DFT results

the gas-phase reaction [B(NEt2)3]2 → 2 B(NEt2)3 was studied in ωB97M(2)//PBE0-D3(BJ) (remark: not checked against measurements; the dimer is a loose pair), where its ΔH_diss at 298 K equals 28.1 kJ mol⁻¹.
Within ωB97M(2)//PBE0-D3(BJ), the gas-phase reaction [BH2(NEtMe)]2 → 2 BH2(NEtMe) (remark: not checked against measurements) is found to have a ΔH_diss at 298 K of 84.3 kJ mol⁻¹.
the gas-phase reaction [TiMe4]2 → 2 TiMe4 was studied in ωB97M(2)//PBE0-D3(BJ) (remark: not checked against measurements), where its ΔH_diss at 298 K equals 25.8 kJ mol⁻¹.
the gas-phase reaction [Ge(OtBu)2]2 → 2 Ge(OtBu)2 was studied in PBE0-D3(BJ) (remark: not checked against measurements), where its ΔH_diss at 298 K equals 99.5 kJ mol⁻¹ and its reaction entropy at a temperature of 298 K and a pressure of 1 bar equals 221 J/(mol K).
Within ωB97M(2)//PBE0-D3(BJ), the gas-phase reaction [SrF2]2 → 2 SrF2 (remark: not checked against measurements) is found to have a ΔH_diss at 298 K of 280.7 kJ mol⁻¹.
Within CCSD(T)//PBE0-D3(BJ), the gas-phase reaction [Y(vinyl)3]2 → 2 Y(vinyl)3 (remark: not checked against measurements) is found to have a ΔH_diss at 298 K of 218.1 kJ mol⁻¹.
Within ωB97M(2)//PBE0-D3(BJ), the gas-phase reaction [Ti(iPr)4]2 → 2 Ti(iPr)4 (remark: not checked against measurements; the dimer is a loose pair) is found to have a ΔH_diss at 298 K of 21.4 kJ mol⁻¹.
Within ωB97M-V//PBE0-D3(BJ), the gas-phase reaction Nb2Br10 → 2 NbBr5 (remark: not checked against measurements) is found to have a heat of dissociation at 298 K of 53.7 kJ mol⁻¹.
the gas-phase reaction [Li(OEt)]2 → 2 Li(OEt) was studied in r²SCAN-D4//PBE0-D3(BJ) (remark: not checked against measurements), where its ΔH_diss at 298 K equals 236.7 kJ mol⁻¹.
Within PBE0-D3(BJ), the gas-phase reaction [GaCl2I]2 → 2 GaCl2I is found to have a ΔH_diss at 298 K of 92.4 kJ mol⁻¹ and a reaction entropy at a temperature of 298 K and a pressure of 1 bar of 183 J/(mol K).
the gas-phase reaction [ZnCl(OEt)]2 → 2 ZnCl(OEt) was studied in CCSD(T)//PBE0-D3(BJ) (remark: not checked against measurements), where its ΔH_diss at 298 K equals 206.3 kJ mol⁻¹.
the gas-phase reaction [SrBr2]2 → 2 SrBr2 was studied in ωB97M-V//PBE0-D3(BJ) (remark: not checked against measurements), where its ΔH_diss at 298 K equals 224.0 kJ mol⁻¹, its ΔG (298 K, 1 bar) equals 170 kJ mol⁻¹, its ΔG (500 K, 1 bar) equals 130 kJ mol⁻¹ and its ΔG (700 K, 1 bar) equals 91 kJ mol⁻¹.
the gas-phase reaction [GaI]2 → 2 GaI was studied in PBE0-D3(BJ), where its ΔH_diss at 298 K equals 74.9 kJ mol⁻¹ and its reaction entropy at a temperature of 298 K and a pressure of 1 bar equals 123 J/(mol K).
the gas-phase reaction [SnF4]2 → 2 SnF4 was studied in ωB97M-V//PBE0-D3(BJ), where its ΔH_diss at 298 K equals 75.1 kJ mol⁻¹, its ΔG (298 K, 1 bar) equals 29 kJ mol⁻¹, its ΔG (500 K, 1 bar) equals -4 kJ mol⁻¹ and its ΔG (700 K, 1 bar) equals -38 kJ mol⁻¹.
Within r²SCAN-D4//PBE0-D3(BJ), the gas-phase reaction [ZnCl(NEtMe)]2 → 2 ZnCl(NEtMe) (remark: not checked against measurements) is found to have a ΔH_diss at 298 K of 178.6 kJ mol⁻¹.
the gas-phase reaction [Ga(OEt)]2 → 2 Ga(OEt) was studied in ωB97M-V//PBE0-D3(BJ) (remark: not checked against measurements), where its ΔH_diss at 298 K equals 124.2 kJ mol⁻¹, its ΔG (298 K, 1 bar) equals 69 kJ mol⁻¹, its ΔG (500 K, 1 bar) equals 30 kJ mol⁻¹ and its ΔG (700 K, 1 bar) equals -7 kJ mol⁻¹.